Computed values

With CCSD(T)//ωB97X-D3(BJ), we obtain for the electron-induced dipolar dissociation of gaseous CHF$_2$CH$_2$ into CHF$_2$⁺ and CH$_2$⁻ (parent molecule: 2,2-difluoroethyl radical) (remark: not checked against measurements) a 0 K thermochemical threshold energy of 12.40 eV.
With HSE06 on r2SCAN geometries, we obtain for an O atom (bonded to 1 In, 1 Ga and 1 Zn; 2.96 Å from the defect) at an O vacancy holding one H (charge -1; as H on metal; the missing O was bonded to 2 Ga and 1 Zn; nearest metals Ga at 1.6 Å, Zn at 2.0 Å, In at 3.0 Å, Zn at 3.2 Å and Zn at 3.4 Å) in amorphous oxide with a metal composition of In:Ga:Zn = 1:1:2 (remark: such values missed their lab check; a learned potential made the glass; it may ionize in a larger cell; metals trap two of the electrons, and in HSE06 such forms are almost never as stable as charge +1; includes a lasting rearrangement of the glass) a C_Q(¹⁷O) of 5.14 MHz.
With harmonic transition-state theory on optB88-vdW//rev-vdW-DF2, we obtain for the reaction CHCHC* → CHC* + CH* on Si-terminated IrSi(011) (axes b < a < c) (remark: the same calculation in rev-vdW-DF2 missed its lab check on barriers; the barrier may be far too high, as the path may not begin at the reactant's lowest pose) a base-10 logarithm of the forward reaction rate constant in s⁻¹ at 200 °C of -6.1, a base-10 logarithm of the forward reaction rate constant in s⁻¹ at 300 °C of -2.7, a base-10 logarithm of the forward reaction rate constant in s⁻¹ at 400 °C of -0.4 and a log10 k$_b$ (s⁻¹ per site, unit coverages) at 300 °C of 9.2.
Calculations on an O atom (bonded to 2 Ga and 2 Zn; 3.33 Å from the defect) at interstitial H (charge +1; as a hydroxyl; nearest metals Zn at 2.4 Å, Ga at 2.5 Å, Zn at 2.7 Å, Zn at 2.7 Å and Zn at 2.7 Å) in amorphous oxide with a metal composition of In:Ga:Zn = 1:1:4 with r²SCAN (remark: not checked against measurements; a learned potential made the glass; includes a lasting rearrangement of the glass; without the cell's charged background, about 0.2 eV higher per unit of positive charge; with the core hole its sign may differ) yield an initial-state chemical shift of the O 1s binding energy from its mean in the defect-free film of 0.85 eV and an initial-state ΔBE(O 1s) vs. the same atom without the defect of -0.12 eV.
Calculations on the 180° DW on (100) in o-Hf$_{0.5}$Zr$_{0.5}$O$_2$ (Pca21) (with the tetragonal pattern reversed and the polar layers in register, cations ordered in planes that alternate along c, at -2% biaxial strain across the polar axis) with LDA on r2SCAN+rVV10 geometries (remark: not checked against measurements) yield a domain wall energy density of 159.1 mJ/m² and a DW motion barrier, whole wall one step, O crossing the cation plane of 63.4 mJ/m².
Calculations on gaseous AlBr3(NCMe) (name: (acetonitrile)tribromoaluminium) with ωB97M-V//ωB97X-D3(BJ) (remark: not checked against measurements) yield a vertical ionization potential of 9.71 eV, an adiabatic ionization energy of 9.11 eV, an EA_v of 0.04 eV, an AEA of 1.32 eV and an anion vertical detachment energy of 3.02 eV.
With PBEsol, we obtain for the band of the N-H stretch of weakly hydrogen-bonded NH2 bonded to Hf and Si (the lower in wavenumber of 2 such; one mode per cell) at the reacting site after the step N-HfCl3* + NH3 → N-HfCl2(NH2)* + HCl (earlier: HfCl4 binds at N-H and loses Cl as HCl) on β-Si$_3$N$_4$(0001) functionalized with NH$_2$ at 6.0/nm² and NH at 6.0/nm² (slab model with a cell area of 1.5 nm²) (remark: the product may have lower forms) an average length of the stretching bonds of 1.036 Å.
With PBE0-D3(BJ)//ωB97X-D3(BJ), we obtain for the gas-phase dissociative ionization e⁻ + RhFCl → RhF⁺ + Cl + 2 e⁻ (remark: not checked against measurements) a 0 K thermochemical threshold energy of 12.68 eV.
With RPBE//rev-vdW-DF2, we obtain for SiH$_3$CH$_3$* → CH$_3$* + SiH$_3$* on the Si-terminated ZrSi$_2$(021) surface (c < a < b) a transition-state energy relative to the gas-phase reactant of 1.22 eV.
With rev-vdW-DF2, we obtain for CCHCHCHC(C)CHC adsorbed on Ru(0001) precovered with 3.9 O per nm² (1.02 nm² cell) a sum of net atomic Bader charges over the adsorbate of -1.29 e, a work function shift upon adsorption of -0.56 eV and a harmonic ν$_{max}$ of the adsorbate of 3071 cm⁻¹.
Calculations on CHC(C)O* → CCO* + CH* on Cu(111) with harmonic transition-state theory on r2SCAN+rVV10//rev-vdW-DF2 (remark: the same calculation in rev-vdW-DF2 missed its lab check on barriers; a lower path, on which other bonds change too, may exist) yield a base-10 logarithm of the forward reaction rate constant in s⁻¹ at 200 °C of 6.7, a base-10 logarithm of the forward reaction rate constant in s⁻¹ at 300 °C of 7.9, a base-10 logarithm of the forward reaction rate constant in s⁻¹ at 400 °C of 8.7 and a log10 k$_b$ (s⁻¹ per site, unit coverages) at 300 °C of -0.4.
Calculations on a free-standing (001) film of 6 cation layers cut from polar orthorhombic (Pca21) Hf0.5Zr0.5O2 (polar axis c, Hf and Zr in alternate planes, with 1 H2O taken up on each face per 26 Å² cell, faces named by its polarization as cut) with r2SCAN+rVV10 (remark: not checked against measurements; the film left that phase as it relaxed, and what it became depends on the search; sensitive to the arrangement of H) yield a vacuum level difference between the polar faces (positive minus negative) of 0.53 eV.
Calculations on cubic LiIrAl$_2$ (#225) (r²SCAN geometry) with PBEsol + Boltzmann transport with a constant mean free path (remark: the same calculation in r2SCAN missed its lab check) yield an ordinary R$_H$ at 295 K (low-field limit, negative if electron-like) of 0.429 ×10⁻¹⁰ m³/C.
With r2SCAN-D4//ωB97X-D3(BJ), we obtain for the Sb(OH)$_2$ + O channel of gas-phase SbO(OH)$_2$ dissociation (remark: not checked against measurements) a bond dissociation energy at 0 K of 3.42 eV.
With r2SCAN+rVV10//rev-vdW-DF2, we obtain for COOH(ads) → COH(ads) + O(ads) on the Mo(321) surface (remark: the same calculation in rev-vdW-DF2 missed its lab check) a transition-state energy relative to the adsorbed reactant of 0.61 eV.
With rev-vdW-DF2, we obtain for the band of the symmetric C-H stretch of CH3 bonded to C (3 modes per cell) at the reacting site after the step Ge-H* + Hf(NEtMe)4 → Ge-Hf(NEtMe)3* + HNEtMe on Ge(100)-(2×1):H with one H bonded to each Ge of every dimer (slab model with a cell area of 1.3 nm²) (remark: not checked against measurements; the product may have lower forms) a surface-normal component of the infrared intensity per cell of 44 km/mol.
Calculations on an In atom (bonded to 4 O; 3.89 Å from the defect) at an O vacancy (charge +2; the missing O was bonded to 2 In and 1 Ga; nearest metals In at 2.2 Å, Ga at 2.5 Å, Zn at 3.2 Å, Zn at 3.3 Å and In at 3.3 Å) in amorphous oxide with a metal composition of In:Ga:Zn = 5:1:6 with HSE06 on r2SCAN geometries (remark: such values missed their lab check, which had only other elements; a learned potential made the glass; includes a lasting rearrangement of the glass; the sign means little, as η is near 1) yield a ¹¹⁵In quadrupolar coupling constant C_Q of -195 MHz.
Calculations on CH$_4$ adsorbed at the bare (0001) face of α-Al$_2$O$_3$ (not dissociated, surface concentration 0.73E14 cm-2) with r2SCAN+rVV10 yield a shortest adsorbate–surface C–Al distance of 2.38 Å and a maximum change in C–H bond length upon adsorption of 0.008 Å.
Calculations on an O atom (bonded to 2 In, 1 Ga and 1 Zn; 3.32 Å from the defect) at an O vacancy (charge +2; the missing O was bonded to 1 In and 2 Ga; nearest metals Ga at 2.6 Å, In at 2.7 Å, Ga at 2.8 Å, Zn at 3.3 Å and Ga at 3.3 Å) in amorphous oxide with a metal composition of In:Ga:Zn = 2:1:2 with LAK on r2SCAN geometries (remark: such values missed their lab check; a learned potential made the glass) yield a C_Q(¹⁷O) of 3.00 MHz.
With LAK on r2SCAN geometries, we obtain for a Zn atom (with a share of the trapped electrons; neighbours O at 1.93 and 1.96 Å; nearest metal In at 2.60 Å; 1.67 Å from the defect) at an O vacancy (charge 0; the missing O was bonded to 1 In, 1 Ga and 1 Zn; nearest metals Zn at 1.7 Å, In at 1.7 Å, Ga at 2.8 Å, In at 3.1 Å and Ga at 3.3 Å) in low-density a-InGaZnO$_4$ (ρ = 5.24 g/cm³) (remark: such values missed their lab check; a learned potential made the glass) a C_Q (e²qQ/h) of ⁶⁷Zn of 44.2 MHz and an electric field gradient asymmetry parameter of 0.23.
Calculations on the gas-phase dissociation TaCl4(OtBu) → TaCl4 + OtBu with r2SCAN-D4//ωB97X-D3(BJ) (remark: not checked against measurements) yield a bond dissociation energy at 0 K of 4.23 eV.
With ωB97M-V//ωB97X-D3(BJ), we obtain for the product complex of the gas-phase ligand exchange AlF3 + AlH3 → AlHF2 + AlH2F (singlet) (remark: not checked against measurements) a relative enthalpy at 298 K (vs. separated reactants) of -208.8 kJ mol⁻¹.
Calculations on an In atom (bonded to 5 O; to 6 O without the defect; 2.52 Å from the defect) at an O vacancy (charge +2; the missing O was bonded to 4 In; nearest metals In at 2.1 Å, In at 2.5 Å, In at 2.6 Å, In at 2.7 Å and Zn at 3.6 Å) in amorphous oxide with a metal composition of In:Ga:Zn = 2:1:1 with r²SCAN (remark: such values missed their lab check, which had only other elements; a learned potential made the glass) yield a ¹¹⁵In quadrupolar coupling constant C_Q of 323 MHz and an electric field gradient asymmetry parameter of 0.30.
With ωB97M-V//ωB97X-D3(BJ), we obtain for the gas-phase dissociation TiCl4(OMe2)⁻ → TiCl3(OMe2) + Cl⁻ (remark: not checked against measurements) an energy change on dissociation at 0 K of 2.22 eV.
Calculations on the reaction [C4H9S]* + Hf(NEtMe)4 → NEtMe* + [C4H9S]Hf(NEtMe)3 (Hf(NEtMe)4 = tetrakis(ethylmethylamido)hafnium) at a full inhibitor layer of butanethiol (bound by BuSH + OH* → C4H9S* + H2O; 3.3 per nm²) on non-crystalline HfO$_2$ with 6.7 surface OH groups per square nanometer (in-plane cell area 1.19 nm², pressure of the gas 10 Pa) with transition-state theory on r2SCAN+rVV10 (remark: not checked against measurements; from a constrained structure, not a true saddle; one patch of a glass that a learned potential made; with estimated vibrations) yield a log10 of the frequency factor for reaction of the adsorbed molecule in s⁻¹ at 250 °C of 9.4 and a log10 of the rate constant from the adsorbed state in s⁻¹ at 250 °C of -0.3.
With B2GP-PLYP-D3(BJ)//ωB97X-D3(BJ), we obtain for gaseous ZrBr2⁻ (doublet, anion of: zirconium dibromide) (remark: a ground state's spin is unsure) an electronic spin-state splitting E$_{quartet}$ − E$_{doublet}$ of 0.27 eV.
With B2GP-PLYP-D3(BJ)//ωB97X-D3(BJ), we obtain for dissociative electron ionisation of an isolated W(CO)$_5$(OH$_2$) molecule into W(CO)$_4$(OH$_2$)⁺, neutral CO and 2 outgoing electrons (remark: not checked against measurements) a 0 K thermochemical threshold energy of 9.33 eV.
Calculations on vapor-phase RhH(PF$_3$)$_3$ splitting into neutral RhH(PF$_3$)$_2$ and PF$_3$ fragments with r2SCAN-D4//ωB97X-D3(BJ) (remark: not checked against measurements) yield a bond dissociation energy at 0 K of 1.85 eV.
Calculations on TaCl adsorbed on the Si-terminated TaSi$_2$(10-12) surface with rev-vdW-DF2 yield a sum of net atomic Bader charges over the adsorbate of 0.54 e, a change in work function due to adsorption of one adsorbate per 1.53 nm² of 0.13 eV and a harmonic ν$_{max}$ of the adsorbate of 366 cm⁻¹.
Calculations on a free-standing (10-10) film of 6 cation layers cut from wurtzite (P63mc) ZnO (2×1 cell, with 2 × (O replaced by NH) on each face per 34 Å² cell) with PBEsol on r2SCAN+rVV10 geometries (remark: not checked against measurements; unsure, as the film's gap is nearly or fully closed in r2SCAN+rVV10; sensitive to the arrangement of H) yield an abs(E$_{vac}$(top face) − E$_{vac}$(bottom face)) of 0.00 eV.
With RPBE ΔSCF on r2SCAN+rVV10 geometries, we obtain for a C atom (in C4MoO4; bonded to O and Mo, and to Ir of the surface) of reacted Mo(CO)6 (split into C4MoO4 (on Ir) and 2 × CO (on Ir)) on bare Ir(111) surface (coverage 0.98 × 10¹⁴ cm⁻²) (remark: not checked against measurements; other products may be lower) a chemical shift ΔE$_b$ of the C 1s photoelectron line after adding the work function of the surface without adsorbates, taking C attached to O and Mo in gas-phase Mo hexacarbonyl as zero of -2.41 eV.
With transition-state theory on rev-vdW-DF2//r2SCAN+rVV10, we obtain for bis(ethylcyclopentadienyl)ruthenium adsorbed on a full inhibitor layer of 1,2,4-triazole (bound by triazole → C2H2N3* + ½ H2; 5.6 per nm²) on pristine (100) surface of TiN (in-plane cell area 1.78 nm², pressure of the gas 10 Pa) (remark: not checked against measurements; with estimated vibrations) a log10 of the fractional coverage of physisorbed or chemisorbed intact molecules in equilibrium with the gas at 250 °C, not counting reactions of -6.1.